DFT results

orthorhombic ordered CdSe0.25Te0.25S0.5 (#38) | r²SCAN | mean bond length at the S site for 4-fold coordination: 2.579 Å
monoclinic Sn2BiSbS5 (#8) | r²SCAN | mean bond length at the S site for 4-fold coordination: 2.810 Å